Calculated properties

Neutral gallium on the titanium site (Ga_{Ti}) (11-fold site) in Ti₅GaSi₂ in I4/mcm, tetragonal (supercell size: 32 atoms) was studied in optPBE-vdW, where its density of states within about 0.4 eV of the Fermi energy equals 1.054 states/eV per atom.

Within HSE, the (001) surface of ScGe2 in Cmcm (3.8 Å film) is found to have a density of states within about 0.2 eV of the Fermi energy of 0.123 states/eV per atom.

Within DFT-LDA, Ti2CrZn in P4/mmm is found to have a density of states within about 0.2 eV of the Fermi energy of 1.007 states/eV per atom and an average band velocity magnitude at EF of 2.764 10⁵ m/s.

a (112̄0)-oriented AuCu₃Sn₂Bi₂ surface in P3m1, trigonal (6.4 Å thick film) was studied in HSE (remark: doubtful: it includes the strain energy of another functional's geometry), where its specific surface energy equals 0.67 J/m2.

Within WC, a (100)-oriented AgCuF₃ surface in Pnma, orthorhombic (5.5 Å thick film) is found to have a work function Φ of 6.21 eV.

Within GGA-PBEsol, a neutral Mo-on-V antisite in VMoF6 in R-3 (32-atom cell, from the pure elements) (remark: doubtful: two programs disagree under PBEsol) is found to have an energy of formation of 2.96 eV.

Within r²SCAN, a (010)-oriented Zr₃Ru₂Si₄ surface in C2/m, monoclinic (6.0 Å thick film) is found to have a density of states within about 0.2 eV of the Fermi energy of 0.699 states/eV per atom.

Mg₄LaCePtCu in Amm2, orthorhombic was studied in PBEsol+SOC, where its magnetic moment equals 0.09 μB/atom.

Within GGA-PBEsol, a tin atom occupying a gallium lattice site (Sn_{Ga}) in GaAl₂BAs₄ in R3m, rhombohedral (1-in-4 replacement) (remark: doubtful) is found to have a substitution energy E_sub of 1.45 eV.

a (001)-oriented TaRhSi surface in Pnma, orthorhombic (10.9 Å thick film) was studied in DFT-LDA, where its density of states within about 0.2 eV of the Fermi energy equals 0.664 states/eV per atom.

Au substituting for Rh (next to 4 Rh, 8 Ti and 2 V) in Ti6VRh5 in C2/m (1 in 15) was studied in mBEEF, where its density of states within about 0.4 eV of the Fermi energy equals 0.879 states/eV per atom.

Within r2SCAN+D4, a 2D slab of In₃GaSe₃S in Pmc2₁, orthorhombic (2L) is found to have a cleaving energy of 0.22 J/m2.